First-principles data

| Formula | System | Theory | Remark | log10 of the first-order rate constant for reaction of the adsorbed species, in s⁻¹, at 250 °C |
|---|---|---|---|---|
| amorphous SiO2 with 4.1 OH per nm² | reaction O-H* + Ru(tmm)(CO)3 → O-Ru(CO)3(tmm·H)* (Ru(tmm)(CO)3 = tricarbonyl(trimethylenemethane)ruthenium) at a full inhibitor layer of trimethoxy(propyl)silane (bound by Si(nPr)(OMe)3 + H* → SiC5H13O2* + CH4O; 2.8 per nm²), 1.45 nm² cell, gas at 10 Pa | transition-state theory on HSE06-D3(BJ)//r2SCAN+rVV10 | not checked against measurements; an upper limit; from a constrained structure, not a true saddle; one patch of a glass that a learned potential made; the slab has a lower form; the true top may be higher; with estimated vibrations | -10.1 |